First-principles data

r2SCAN+rVV10 predicts that Na<sub>2</sub>AgPaCl<sub>8</sub> (P2/m, No. 10) has a number of electrons in occupied 4d states per Ag atom of 9.8, an occupied Ag 4d band centre relative to the VBM of -1.85 eV, a number of electrons in occupied 6d states per Pa atom of 2.5, a number of electrons in occupied 5f states per Pa atom of 1.6, an occupied Pa 5f band centre relative to the VBM of -3.19 eV and a number of electrons in occupied 3p states per Cl atom of 5.4. r2SCAN meta-GGA predicts that LiBaAlAs<sub>2</sub> (C2/m, No. 12) has a ⟨V<sub>Bader</sub>⟩(Li) of 3.5 Å³, a ⟨V<sub>Bader</sub>⟩(Ba) of 28.6 Å³, a ⟨V<sub>Bader</sub>⟩(Al) of 8.3 Å³ and a ⟨V<sub>Bader</sub>⟩(As) of 40.3 Å³. r2SCAN meta-GGA predicts that LaInAl<sub>3</sub> (Imma, No. 74) has a shortest Al–Al distance of 2.66 Å, an In–Al nearest-neighbor distance of 2.88 Å and a La–Al nearest-neighbor distance of 3.26 Å. r2SCAN meta-GGA predicts that Hf<sub>2</sub>MnRu (P4/mmm, No. 123) has a ⟨q<sub>Bader</sub>⟩(Hf) of 1.27 e, a ⟨q<sub>Bader</sub>⟩(Mn) of -0.87 e and a ⟨q<sub>Bader</sub>⟩(Ru) of -1.67 e. r2SCAN meta-GGA predicts that MnFe (P-3m1, No. 164) has a V<sub>zz</sub>(Mn) of 0.73 ×10²¹ V/m², a η<sub>Q</sub>(Mn) of 0.00, an unsigned quadrupole coupling constant (QCC) of Mn of 5.83 MHz, a highest Mn NQR frequency of 1.75 MHz, a V<sub>zz</sub>(Fe) of -0.91 ×10²¹ V/m² and a η<sub>Q</sub>(Fe) of 0.00. r2SCAN+U gives Li<sub>4</sub>Cr<sub>3</sub>Sn<sub>2</sub>V<sub>3</sub>O<sub>16</sub> (P1, No. 1) a magnetic moment of 0.00 μB/atom. r2SCAN meta-GGA gives La<sub>4</sub>CS<sub>3</sub> (P2/c, No. 13) a sulfur 3p band centre (filled states only, Fermi level at zero) of -4.34 eV. r2SCAN meta-GGA gives YAu<sub>4</sub>Zn (C2/m, No. 12) a number of electrons in occupied 4d states per Y atom of 2.1, an yttrium 4d band centre (filled states only, Fermi level at zero) of -3.01 eV, a number of electrons in occupied 5d states per Au atom of 9.7, a gold 5d band centre (filled states only, Fermi level at zero) of -4.71 eV, a number of electrons in occupied 3d states per Zn atom of 10 and a zinc 3d band centre (filled states only, Fermi level at zero) of -7.67 eV.